First-principles data

Formula  Space group  System  Theory  Remark  Result
CuPt-ordered GaInSb₂  -  -  PBE  -  V/N 33.3 Å3/atom
MoS₆W₂  -  bismuth incorporated on the tungsten sublattice (Bi_W) (site 1 of 2) in a sheet, 25% Bi  LDA  doubtful  total spin moment m_s of the cell 0.002 μ_B; largest local spin magnetic moment μ_spin 0.001 μ_B
Al₂GaInN₄  No. 111  -  HSE06  -  calculated largest energy gap near the Fermi level 3.132 eV; calculated E_gap (HOMO-LUMO) 3.132 eV
AgTi₃ (111) surface  No. 221  11.7 Å film  PBEsol  -  surface energy σ 1.90 J m-2